Calculated properties

Within r2SCAN+SOC, intermetallic LaLuZrGa2 in I-4m2, No. 119 (P = 8 GPa) is found to have a volume of 23 Å³/atom.

Within BEEF-vdW, intermetallic CaZn3Au4 in P4/mmm, No. 123 is found to have a formation energy of -0.3 eV/atom.